bilayer heterojunction with a ZrSe2 top layer and a polar CuBiP2Se6 bottom layer, commensurate √3×√3 on 1×1 cells, rotated by 30°, strain applied to the polar layer, as its dipole turns from pointing away from ZrSe2 to pointing at it / rev-vdW-DF2 (remark: not checked against measurements) / change in the electric potential rise from the lower to the upper vacuum region: 0.618 V / conduction-band offset shift Δ[E_c(ZrSe2) − E_c(polar layer)]: -0.331 eV / mean electrostatic potential shift Δφ at the atoms of ZrSe2 minus that at the atoms of the polar layer: 0.311 V
GaSe/In2Te3 heterobilayer with polar α-In2Se3-type In2Te3, 2×2 on (√3×√3)R30°, polar layer strained, dipole toward GaSe minus dipole away from GaSe / optB86b-vdW (remark: not checked against measurements) / change in the electric potential rise from the lower to the upper vacuum region: 1.587 V / mean electrostatic potential shift Δφ at the atoms of GaSe minus that at the atoms of the polar layer: 0.756 V